Calculated properties

formula, space group, case, theory, remark, result, experiment
BiAu₃Se₄, C2/m, on the lattice of Ag3BiSe4, GGA-PBEsol, -, mean distance to the nearest neighbour 2.627 Å; mean distance from the Au site to its first shell of neighbours 2.665 Å, -
Ti5Pb, Cmmm, -, GAM, -, density of states within about 0.2 eV of the Fermi level 1.332 states/eV per atom, -
TlLi₂SbO₄, I-42m, -, r²SCAN, -, volume 14.3 Å³ per atom, -
ordered LiCl₀.₅I₀.₅, I-42d, +1.5% biaxial strain in the (001) plane, PET-OMat-S+D3(BJ) (machine-learned potential), -, volume 24.9 Å³ per atom, -
MgCd₅S₄Se₂, P-3m1, -, GGA-PBEsol, -, formation energy -0.67 eV per atom, -
Sr₂KO₆I, R-3, +1.5% biaxial strain in the (11-20) plane, LDA, "doubtful: the cells may differ in a second way, such as a distortion that only some of them made, so their differences needn't come from the stated change", volume 15.0 Å³ per atom, -
Ga2AlB2N5, Imm2, at 6 GPa, rVV10, without LO-TO splitting, highest zone-center phonon 990 cm⁻¹, -
CoNbSi, F-43m, on the lattice of VCoSi, EV93, -, largest spin moment on one atom 0.000 μB, -
Rb₂HOBr, P2₁/m, -1% uniaxial strain along [001], r²SCAN, -, "energy relative to the unstrained cell 0.187 meV/atom; uniaxial stress, positive in tension -0.226 GPa", -
ZrTi₂Sr₃O₉, P-3m1, -2.4% biaxial strain in the (0001) plane, GGA-PBEsol, without LO-TO splitting, highest zone-center phonon 884 cm⁻¹, -
SnIn₂MgAs₄, I-42m, -, HSE, -, computed band gap 0.84 eV, -
Al₄AgNi₂Co, P4/mmm, -, SevenNet-0 (machine-learned potential), -, volume 13.0 Å³ per atom, -
CsAlC2O6, R-3, -, r²SCAN, -, volume 13.1 Å³ per atom, -
D022 VAl3, I4/mmm, +4.5% shear strain between [100] and [001], TM, -, density of states within about 0.2 eV of the Fermi level 0.236 states/eV per atom; mean Fermi velocity 1.993 10⁵ m/s; energy relative to the unstrained cell 10.46 meV/atom; shear stress 5.101 GPa, -
CsAuCl6, R-3, -, r²SCAN, -, lowest optical phonon at the zone centre (negative if imaginary) 42.27 cm⁻¹; mean electronic relative permittivity 3.950; long-wavelength refractive index (mean over directions) 1.987, -
ordered K₀.₅Na₂.₅H₂F, Cm, -, r²SCAN, -, static dielectric constant 8.1, -
BiCu₂Ag₂Sb, P-4m2, -, HISS, -, computed band gap 0.00 eV, -
ZnSiN₂, I-42d, +1% biaxial strain in the (110) plane, HSE, without LO-TO splitting, highest zone-center phonon 890 cm⁻¹, -
Al₂SrBa₂O₆, C2/m, -, r²SCAN, -, volume 17.0 Å³ per atom, -
In₃Nb₂HfTi₆, Cmmm, -2.4% biaxial strain in the (001) plane, GGA-PBEsol, without LO-TO splitting, highest zone-center phonon 252 cm⁻¹, -
Sn₂ZrO₆, P-31m, on the lattice of ZrGe2O6, GW (G₀W₀@r²SCAN), -, computed smallest direct gap 7.282 eV, -
Cd₂CaCs₂S₄, C2/m, +2.4% uniaxial strain along [100], HSE, -, computed band gap 3.00 eV, -
AuZr₇, P4/mmm, on the lattice of Nb7Au, HSE12s, -, computed band gap 0.00 eV, -
Fe₃O₄, Fd-3m, -, PBEsol+SOC, "doubtful: the run may have ended in a false, metastable or unconverged electronic or spin state", magnetic moment 0.86 μB per atom, "saturation moment per atom 0.586 μB (magnetite, 0 K)"
ordered Sr₀.₈Ca₀.₂O, I4/m, -, rigid-ion Morse (force field), -, volume 16.3 Å³ per atom, -
ScY₂, Cmcm, -, LDA, -, density of states within about 0.4 eV of the Fermi level 1.649 states/eV per atom, -
cubic BP, -, "-2.4% uniaxial strain along [001], other dimensions held", SCAN0, -, computed band gap 2.40 eV, unstrained BP (F-43m): band gap 2.02 eV
AtCl₃, Cmc2₁, +5.4% shear strain between [100] and [001], r²SCAN+rVV10, -, computed band gap 1.56 eV, -
ordered InTe₀.₅S₀.₅, Pmn2₁, +2% uniaxial strain along [001], r²SCAN+D4, -, mean electronic relative permittivity 10.26; long-wavelength refractive index (mean over directions) 3.202, -
NbAg₃S₂TeSe, Cm, "+2% biaxial strain in the (001) plane, other dimensions held", r²SCAN, without LO-TO splitting, highest zone-center phonon 394 cm⁻¹, -
Ti₃Si, I4/mmm, on the lattice of Ti3Ge, HSE, without LO-TO splitting, highest zone-center phonon 325 cm⁻¹, -
inverse Heusler SnRuMn₂, F-43m, -1% biaxial strain in the (111) plane, SevenNet-l3i5 (machine-learned potential), without LO-TO splitting, highest zone-center phonon 216 cm⁻¹, -